compound	space group	system	observed	functional	result
Cs2NaAlF6	Fm-3m	neutral Na-on-Al antisite, 40-atom cell, from the pure elements	-	SevenNet-0 (machine-learned potential)	defect formation energy 8.50 eV
Ti2Pd2InGa	P-6m2	neutral Ga vacancy, 36-atom cell	-	optB86b-vdW	N(E) within ~0.4 eV of E$_{F}$ 0.768 states/eV per atom
ZnO	Pm-3n	N substituting for O, 1 in 12	undoped ZnO (hexagonal, P63mc): band gap 3.35 eV	DFT (PBEsol)	theoretical widest DOS gap near the Fermi level E$_{F}$ 0.555 eV; theoretical occupied-unoccupied gap 0.040 eV
tetragonal YIrPtSi$_{2}$	P4/nmm	neutral silicon vacancy (4-fold site), supercell size: 40 atoms	-	TASK	N(E) within ~0.4 eV of E$_{F}$ 0.296 states/eV per atom